Computed values

PET-OMAD-S (machine-learned potential) gives Ti2TaAl5 (space group I4/mmm) a formation enthalpy of -0.33 eV per atom.